DFT results

formula	space group	system	functional	remark	result
NiAgSn2	P21/m	-4.5% [010] uniaxial strain, lateral dimensions fixed	PBEsol	-	electronic DOS in a window of about ±0.2 eV centered on the Fermi energy 0.357 states/eV per atom; energy difference ΔE with respect to the unstrained lattice 15.68 meV atom⁻¹; uniaxial stress σ (positive in tension) -6.447 GPa
PtCu	C2/m	-	PBEsol	-	electronic DOS in a window of about ±0.2 eV centered on the Fermi energy 0.617 states/eV per atom; mean Fermi velocity ⟨vF⟩ 4.120 10⁵ m/s; E − E(Pmmn) -26.92 meV atom⁻¹
Sc3AsS	P21/m	-	LDA	-	electronic DOS in a window of about ±0.2 eV centered on the Fermi energy 0.650 states/eV per atom
AuSnBi	R-3m	-	HISS	-	electronic DOS in a window of about ±0.2 eV centered on the Fermi energy 0.382 states/eV per atom
Fe4PtPd	F-43m	-	r2SCAN+rVV10	-	electronic DOS in a window of about ±0.2 eV centered on the Fermi energy 0.481 states/eV per atom; DOS spin polarization near EF -53.21 %; highest spin magnetic moment among all atomic sites 2.845 μB
V3Ta5	P4/mmm	(001) plane strained biaxially by +1%	OFR2	-	electronic DOS in a window of about ±0.2 eV centered on the Fermi energy 1.659 states/eV per atom
Fe4SnC2Se	P-6m2	using the V4SnC2Se cell parameters	PBEsol	-	electronic DOS in a window of about ±0.2 eV centered on the Fermi energy 0.919 states/eV per atom; DOS spin polarization near EF -36.03 %; highest spin magnetic moment among all atomic sites 1.543 μB
AgCuBi	I4/mmm	-	LDA	-	electronic DOS in a window of about ±0.2 eV centered on the Fermi energy 0.424 states/eV per atom; Voigt–Reuss–Hill shear modulus 23.57 GPa; Hill Young's modulus EH 65.08 GPa; c11 128.1 GPa; c12 54.69 GPa; c13 81.29 GPa
TiFePt2	I4/mmm	-	HSE06	-	electronic DOS in a window of about ±0.2 eV centered on the Fermi energy 0.322 states/eV per atom; DOS spin polarization near EF -5.54 %; Voigt–Reuss–Hill shear modulus 105.5 GPa; Hill Young's modulus EH 271.6 GPa; c11 298.4 GPa; c12 181.9 GPa
Ca5PdAg4	P4/mmm	[100] axis strained uniaxially by -0.5%	rev-vdW-DF2	-	electronic DOS in a window of about ±0.2 eV centered on the Fermi energy 0.604 states/eV per atom
Y2PdCu3Ga4	P-4m2	-	AM05	-	electronic DOS in a window of about ±0.2 eV centered on the Fermi energy 0.493 states/eV per atom
HfMnPt2	P4/mmm	-	MS2	-	electronic DOS in a window of about ±0.2 eV centered on the Fermi energy 0.463 states/eV per atom; mean Fermi velocity ⟨vF⟩ 4.308 10⁵ m/s; DOS spin polarization near EF -92.13 %; highest spin magnetic moment among all atomic sites 3.053 μB
Ta3Cu2Al4	C2/m	-	PBEsol	-	electronic DOS in a window of about ±0.2 eV centered on the Fermi energy 0.633 states/eV per atom
Mn3O	P6322	using the Mn3N cell parameters	PBEsol	-	electronic DOS in a window of about ±0.2 eV centered on the Fermi energy 1.339 states/eV per atom; DOS spin polarization near EF -0.61 %; highest spin magnetic moment among all atomic sites 0.926 μB
TiSnTaSe6	P3m1	-	LDA	-	electronic DOS in a window of about ±0.2 eV centered on the Fermi energy 0.356 states/eV per atom
Zr2Ir	I4/mcm	-	PBEsol+SOC	-	electronic DOS in a window of about ±0.2 eV centered on the Fermi energy 1.117 states/eV per atom
MgHf5	P-62m	-	r2SCAN	-	electronic DOS in a window of about ±0.2 eV centered on the Fermi energy 0.775 states/eV per atom
TiRe2S4Se2	P3m1	-	r2SCAN+D3(BJ)	-	electronic DOS in a window of about ±0.2 eV centered on the Fermi energy 0.539 states/eV per atom
FePd2Ni	P2/m	8 GPa	WC	-	electronic DOS in a window of about ±0.2 eV centered on the Fermi energy 0.941 states/eV per atom; mean Fermi velocity ⟨vF⟩ 3.116 10⁵ m/s; DOS spin polarization near EF -69.20 %; highest spin magnetic moment among all atomic sites 3.034 μB
Ni2In	Cmcm	-	PBEsol	-	electronic DOS in a window of about ±0.2 eV centered on the Fermi energy 0.708 states/eV per atom; E − E(P63/mmc) -21.99 meV atom⁻¹
PtNi2In	I-4m2	-	optB86b-vdW+SOC	-	electronic DOS in a window of about ±0.2 eV centered on the Fermi energy 1.221 states/eV per atom
Hf4TaN4	I4/m	-	optB88-vdW	-	electronic DOS in a window of about ±0.2 eV centered on the Fermi energy 0.295 states/eV per atom
Bi-IV	Cmce	-3% [010] uniaxial strain, lateral dimensions fixed	HSE06	-	electronic DOS in a window of about ±0.2 eV centered on the Fermi energy 0.478 states/eV per atom; uniaxial stress σ (positive in tension) -2.188 GPa
Sc5PdAl4	P4/mmm	-	PBEsol	doubtful	electronic DOS in a window of about ±0.2 eV centered on the Fermi energy 0.405 states/eV per atom